{"formula": "180° ferroelectric domain wall lying in the (31-40) plane of wurtzite BN", "case": "an IDB* with a kink every 3½ cells, whose step moves those kinks", "xc": "r2SCAN", "remark": "not checked against measurements", "domain wall energy density [mJ/m²]": 895.3, "E_a for one-step motion of the whole domain wall, per unit area [mJ/m²]": 462.3, "polarisation change across the domain wall [μC cm⁻²]": 425.5}